According to RPBE on rescaled rev-vdW-DF2 geometries, a single Ru-for-Pt substitution 4.0 Å under the terminating Si plane of PtSi(011) (axes b < a < c) (remark: the same calculation in rev-vdW-DF2 missed its lab check on pure metals) has a Ru-for-Pt substitution energy vs. solid ruthenium and platinum of -0.16 eV.
According to r2SCAN+rVV10, wurtzite AlN with La on 16.7% of the cation sites, with the dopants confined to every second basal plane (stress-free, Al40La8N48 cell) has a √(C_33^D/ρ) of 8.92 km/s.
At the r2SCAN with half a core hole level, an O atom (neighbours Ga at 1.85 Å (which has 4 O), Zn at 2.03 Å (4 O), In at 2.12 Å (5 O); 3.22 Å from the defect) at an O vacancy (charge 0; the missing O was bonded to 3 In; nearest metals In at 1.3 Å, In at 2.2 Å, In at 3.0 Å, Zn at 3.3 Å and In at 3.3 Å) in amorphous phase of In-Ga-Zn-O with 5:1:6 cation stoichiometry (remark: such values missed their lab check; a learned potential made the glass; includes a lasting rearrangement of the glass) shows a defect-induced shift of the same atom's O K-edge onset of -0.45 eV and an O K-edge XAS centroid shift vs. the same atom in the defect-free structure of 0.29 eV.
According to harmonic transition-state theory on r2SCAN+rVV10//rev-vdW-DF2, CNH2* → CNH* + H* on Al/Co-terminated CoAl(110) (remark: the same calculation in rev-vdW-DF2 missed its lab check on barriers; the slab's lower magnetic state isn't used) has a log10(k_f/s⁻¹) at 200 °C of 0.0, a log10(k_f/s⁻¹) at 300 °C of 2.3, a log10(k_f/s⁻¹) at 400 °C of 3.9 and a common logarithm of the rate constant of the back reaction in s⁻¹ per site, at 300 °C and unit coverages of -0.5.
According to PBEsol + Landauer transport, B at the Σ3 (110) twist grain boundary in bcc Mo (interstitial, 1.19 solute atoms per nm²) (remark: the same calculation in r2SCAN missed its lab check on pure metals' clean boundaries; may not be converged) has an added area-specific resistance vs. the undoped boundary of 0.016 fΩ m², a specific resistance of 0.757 fΩ m², a 1 − T̄ (T̄ = mean electron transmission probability) of 47.5 % and a ballistic Landauer conductance per unit area of 0.6279 ×10¹⁵ S/m².
At the PBE0-D3(BJ)/SMD//B3LYP-D4 level, the aqueous reaction S(O)2(OH)(OOH) + Si2H6 → H2SO4 + SiH3(OSiH3) (undissociated molecules at 1 mol/L in pure water, no explicit solvent) (remark: checked against only a few measurements) shows a free-energy change ΔG from reactants to products at 25 °C of -497.6 kJ/mol.
At the DD-RSH-CAM level, the point defect C_Zr in rhombohedral PZT 50/50 (R3m) (remark: this charge state isn't settled) shows a nearest-neighbor C-O distance (charge state +2) of 1.26 Å, a C off-site displacement, q = +2 of 1.01 Å, a nearest-neighbor C-O distance (charge state 0) of 1.27 Å, a C off-site displacement, q = 0 of 0.92 Å, a nearest-neighbor C-O distance (charge state -2) of 1.26 Å and a C off-site displacement, q = -2 of 0.53 Å.
At the r2SCAN+rVV10//rev-vdW-DF2 level, CH3CHCH3* → CH3CCH3* + H* on Ni/Si-terminated NiSi(111) (remark: not checked against measurements) shows a Δ_rE for separately adsorbed species of 0.29 eV.
At the r2SCAN meta-GGA level, slip by 1/2[110] on (001) in BeSe (F-43m) (between atomic planes 1.29 Å apart) shows a length of the slip vector, b of 3.651 Å.
According to optB88-vdW//rev-vdW-DF2, N2H4 adsorbed on Rh(111) (remark: the same calculation in rev-vdW-DF2 missed its lab check on binding energies) has a ΔG_ads (harmonic approximation, 200 °C, 10 Pa) of -0.24 eV, a ΔG_ads (harmonic approximation, 300 °C, 10 Pa) of 0.01 eV and a ΔG_ads (harmonic approximation, 400 °C, 10 Pa) of 0.26 eV.
According to r2SCAN+rVV10, the reaction Hf-O + NH3 → Hf-NH2 + H-O of one molecule with one Hf-O bond in amorphous HfO2 (at one 1.92 Å bond picked for a low transition state and for a low product, with the attacked Hf bonded to 7 O, and the leaving O to 2 Hf at an angle of 113° to the bond) (remark: barely checked against measurements; a learned potential made the glass; other bonds change too; probably about 0.2 eV too low, to judge by coupled cluster on molecules; the search is unsure in glasses with a metal; includes the molecule's move from another atom, where it may react more easily; the attacked bond doesn't fully break) has a transition-state energy above the molecule's lowest state beside the bond of 0.71 eV.
According to rev-vdW-DF2, NH2NH(ads) on Ru(0001) with an initial acetylacetonate coverage of 2.5 per nm² (1.59 nm² cell, acac: acetylacetonate) (remark: this method missed its lab check on clean surfaces) has a ΔE_form (ref. NH3(g) and H2(g)) of 0.60 eV.